Computed values

DFT (PBEsol) gives In3GaAl2P2As4 (P1) a bulk modulus of 67 GPa.